[r²SCAN] planar-constrained hexagonal h-ZnS with 8.33% of the cations replaced by Ca, fully relaxed Zn44Ca4S48 supercell, one special quasi-random structure (remark: not checked against measurements): a-axis lattice parameter = 3.992 Å, c lattice parameter = 5.970 Å